First-principles data

MACE-MPA-0 (machine-learned potential) gives La2NiLiSb4 (space group P-4m2) (-2% biaxial strain in the (100) plane) a mean atomic volume of 24.8 A^3/atom.

DFT (PBEsol) gives chalcopyrite ZnSiAs₂ a mean atomic volume of 21.4 A^3/atom.